Computed values

ZnBa$_{2}$SO$_{6}$ (Fm$\bar{3}$m); HSE06; theoretical band gap E$_{g}$: 1.17 eV
Bi$_{2}$TeI (R$\bar{3}$m), under biaxial strain of -3.6% in the (0001) plane; PET-MAD-S 1.6+D3(BJ) (machine-learned potential); strain energy: 14.87 meV/atom; average in-plane stress (tensile positive): -1.824 GPa
HgPbSTe (P3m1); PBE+D3(BJ) (remark: doubtful: it includes the strain energy of another functional's geometry); ΔH$_{f}$: -0.24 eV/atom
VNbO$_{4}$ (vanadium niobium oxide) (Pmma), ε_[010] = -3%, uniaxial; PBE; magnetic moment: 0.27 Bohr magnetons per atom
Cu$_{2}$CdSnO$_{4}$ (copper cadmium tin oxide) (C2/m), under biaxial strain of -0.75% in the (001) plane; PBE+U+D3(BJ); average volume per atom: 14.3 A^3/atom
intermetallic Ag$_{3}$Cu$_{3}$Sn$_{2}$ (Pm); PET-OMAD-S (machine-learned potential); incompressibility: 102 GPa
CaIrO3 (Cmcm); LDA; density of electronic states g(E) within roughly 0.2 eV on either side of the Fermi level: 0.738 states/eV per atom; largest single-site spin moment (m$_{max}$): 0.001 μ_B
AgRbCsAsCl$_{6}$ (F$\bar{4}$3m); HSE06; theoretical band gap E$_{g}$: 2.08 eV